Computed values

PBE gives tetragonal CaPt₂CdH in P4/mmm a volumetric mass density of 11.05 g/cm^3, a decomposition energy ΔEd (compound minus competing phases) of 50 meV/atom, a cohesive energy Ec of 3.79 eV/atom and a D(EF) of 0.25 per eV per atom.
r2SCAN+rVV10 gives NaCu6Se4 in R-3m a net magnetic moment μ of 0.0 μB/atom.